crystal  symmetry  case  theory  remark  surface energy [J/m²]
kappa-Mo$_{4}$Hf$_{9}$B (11-20) surface  -  -  r²SCAN  -  2.35
tetragonal Li$_{2}$KBN$_{2}$ (1 0 1) surface  I4/mmm, #139  -  r²SCAN  may be polar  0.90
cubic PtPdNb$_{6}$ (2 1 0) surface  Pm-3, #200  -  r²SCAN  -  2.55
TiPtAl  P63/mmc  (10-12) surface  GGA-PBEsol  -  1.88
cubic Fe$_{2}$Nb$_{4}$N (1 0 0) surface  Fd-3m, #227  -  r²SCAN  -  3.00
Mo3Ir  Pm-3n  (110) surface  r²SCAN  -  3.05
tetragonal V$_{8}$ScY$_{7}$O$_{32}$ (1 0 1) surface  I-4, #82  -  r²SCAN  -  1.09
triclinic Ag$_{4}$TeSe$_{2}$ (1 1 -1) surface  P1, #1  -  r²SCAN+rVV10  perhaps lowered by a distortion  0.54
trigonal PtK$_{2}$C$_{2}$ (11-20) surface  P-3m1, #164  -  r²SCAN+rVV10  -  0.50
monoclinic Al$_{3}$YN$_{4}$ (3 1 -3) surface  Cm, #8  -  LDA  -  1.47
rhombohedral Mg$_{2}$SeS (10-14) surface  R-3m, #166  -  r²SCAN+rVV10  -  0.56
tetragonal Cu$_{2}$CaGe$_{2}$ (1 1 2) surface  I4/mmm, #139  -  r²SCAN  -  1.04